Calculated properties

With HSE12, we obtain for a Ti-for-Ca substitution (TiCa) in cubic calcium difluoride (1-in-16 replacement) a calculated widest gap in the density of states around EF of 5.918 eV, a calculated energy separation between the highest filled and lowest empty states of 4.058 eV, a net μ_spin per cell of 2 μB and a largest on-site spin moment of 1.635 μB. In experiments on undoped CaF2 (Fm-3m), the band gap is 12.0 eV (298 K). Calculations on neutral antisite Sn on the Ga sublattice (SnGa) (site 1 of 2) in MgGa2SnO6 (No. 146) (40-site supercell) with SOGGA yield a calculated widest gap in the density of states around EF of 2.346 eV and a calculated energy separation between the highest filled and lowest empty states of 0.000 eV. Calculations on La2W2O9 (No. 2) with DD-r2SCANH yield a calculated widest gap in the density of states around EF of 5.297 eV and a calculated energy separation between the highest filled and lowest empty states of 5.297 eV. With DD-r2SCANH, we obtain for a P-for-O substitution (PO) (4-fold site) in M-type lutetium orthotantalate (with 3.12% phosphorus) (remark: doubtful) a calculated widest gap in the density of states around EF of 2.598 eV. Calculations on rhombohedral BaBiO3 (R-3) with evGW0@r2SCAN yield a calculated widest gap in the density of states around EF of 0.857 eV and a calculated energy separation between the highest filled and lowest empty states of 0.857 eV. Calculations on neutral antisite P on the As sublattice (PAs) (site 1 of 5) in InGa6P2As5 (No. 44) (28-site supercell) with HSE06 yield a calculated widest gap in the density of states around EF of 1.437 eV and a calculated energy separation between the highest filled and lowest empty states of 1.437 eV. Calculations on MgCd2HgS4 (No. 121) with r2SCAN0 yield a calculated widest gap in the density of states around EF of 3.113 eV and a calculated energy separation between the highest filled and lowest empty states of 3.113 eV. With HSE06, we obtain for NaLiTe (No. 189) a calculated widest gap in the density of states around EF of 3.072 eV and a calculated energy separation between the highest filled and lowest empty states of 3.072 eV. With HSE06, we obtain for Sn substituting for Si in Cu2CdSiSe4 (Pmn21) (1 in 4) a calculated widest gap in the density of states around EF of 1.328 eV and a calculated energy separation between the highest filled and lowest empty states of 1.328 eV. With HSE06, we obtain for a S-for-O substitution (SO) in dilithium cuprate (No. 12) (1-in-12 replacement) (remark: doubtful) a calculated widest gap in the density of states around EF of 2.238 eV. Calculations on Na7PbLi8S8 (No. 8) (pair in the middle configuration) with HSE06 yield a calculated widest gap in the density of states around EF of 1.708 eV, a calculated energy separation between the highest filled and lowest empty states of 1.592 eV and a pair interaction energy (negative = attractive) of -0.803 eV. Calculations on a Eu-for-K substitution (EuK) in potassium metaniobate (No. 99) (with 16.7% europium) with HSE06 yield a calculated widest gap in the density of states around EF of 2.206 eV and a calculated energy separation between the highest filled and lowest empty states of 0.000 eV. With MS1, we obtain for substitutional Rb on the K site in C2CuK (P4_2/mmc) (1 of 8 replaced) a calculated widest gap in the density of states around EF of 2.042 eV and a calculated energy separation between the highest filled and lowest empty states of 2.042 eV. With HSE06, we obtain for a neutral Te vacancy (site 3 of 3) in Pb6SnSe4Te3 (Cm) (42-atom cell) a calculated widest gap in the density of states around EF of 0.366 eV and a calculated energy separation between the highest filled and lowest empty states of 0.366 eV. With HSE06, we obtain for a C-for-N substitution (CN) (site 4 of 4) in ZnAl4GeN6 (No. 8) (1-in-18 replacement) a calculated widest gap in the density of states around EF of 2.303 eV, a calculated energy separation between the highest filled and lowest empty states of 1.902 eV, a net μ_spin per cell of 1 μB and a largest on-site spin moment of 0.425 μB. Calculations on Sr substituting for Ba in Ba2InTaO6 (Fm-3m) (1 in 8) with DD-PBE0 yield a calculated widest gap in the density of states around EF of 6.542 eV and a calculated energy separation between the highest filled and lowest empty states of 6.542 eV.